| Crystal | System | Functional | Remark | Bader effective charge of hafnium in the ground state [e] | Bader atomic charge q(Hf) in the core-hole final state, hole charge counted [e] |
|---|---|---|---|---|---|
| fluorinated monoclinic HfO2(-111) surface (18.3 F/nm²) | surface Hf atom (bonded to 3 O and 4 F, and to S of the adsorbate; 2.1 Å below the adsorbate-free surface's top heavy atom) beside intact adsorbed MeSH, 0.76 nm⁻² coverage | r2SCAN on r2SCAN+rVV10 geometries | the surface is metastable, as it has a lower form; a bond of the surface opens | 2.68 | 2.79 |